Calculated properties

CdZnO2 (R3m), (11-20) surface, 6.9 Å film by PBE+D3(BJ) → E_vac − E_VBM 5.8 eV
hexagonal Lu2O3(0001) surface, thickness t = 17.2 Å by PBEsol → E_vac − E_VBM 6.5 eV